DFT results

Within PET-OMat-S (machine-learned potential), AlInHg$_2$Cl$_4$ (Cm) (remark: doubtful: it relaxed to a cell whose proportions differ from the given one's by over 8%) is found to have a B$_0$ of 4 GPa.